Computed values

With r2SCAN+rVV10, we obtain for the band of the bend of OH bonded to Si (mixed with the motion of the slab's own bonds; the lower in wavenumber of 2 such; one mode per cell) at the reacting site after the step O-HfBr3* + NH3 → O-HfBr2(NH2)* + HBr (earlier: HfBr4 binds at O-H and loses Br as HBr) on SiO2(101) (α-cristobalite, 4.9 single silanols/nm²) (1.6 nm² cell) (remark: the product may have lower forms; less sure, as it couples to atoms that were held) a fraction of the band's vibrational character from the assigned motion of 71 %.